TiV3O9 (Cc) by r²SCAN+U and HSE06 → low-frequency dielectric constant 27.7